| formula | symmetry | functional | shear modulus of elasticity [GPa] | Young modulus [GPa] | Poisson's ratio ν | ρ_calc [g/cm3] | K [GPa] | universal anisotropic index |
|---|---|---|---|---|---|---|---|---|
| Sr2RuAuN | P4/mmm | r2SCAN meta-GGA | 39.1 | 100 | 0.28 | 7.36 | 67.5 | 2.6 |